Calculated properties

Compound & Case & Functional & Remark & Core-level Hf 4f7/2 binding-energy shift (relative to the substrate's own line) [eV] & Final-state (screening) part of the Hf 4f7/2 shift (relative to the substrate's own line) [eV] \\
\hline
HfO$_2$($\bar{1}$11) (monoclinic, hydroxylated, 2.3 terminal OH nm⁻² + 2.3 bridging OH nm⁻²) & surface Hf atom (bonded to 6 O, and to O of the adsorbate; 1.9 Å below the adsorbate-free surface's top heavy atom; one of 2 alike) beside intact adsorbed CoCp(CO)2, areal coverage of 0.76 per square nanometer & r2SCAN ΔSCF on r2SCAN+rVV10 geometries & its lab check passed, but had no case like this; a bond of the surface opens; less sure, as electrons probably drifted into a level that the hole pulls down; less sure for a transition metal in a compound & 0.14 & 0.01 \\